Sr3CaCl8 (Pm-3m)
functional: PBEsol+D3
remark: doubtful: it includes the strain energy of another functional's geometry
SrCl2–CaCl2 mixing energy (Fm-3m endmembers as reference): 5.206 meV/atom

SrCaCl4 (P4/mmm)
functional: mBEEF
remark: doubtful: the cell and its end members may not have kept one structure
SrCl2–CaCl2 mixing energy (Fm-3m endmembers as reference): 6.768 meV/atom

SrCa3Cl8 (Pm-3m)
functional: mBEEF
remark: doubtful: the cell and its end members may not have kept one structure
SrCl2–CaCl2 mixing energy (Fm-3m endmembers as reference): 5.737 meV/atom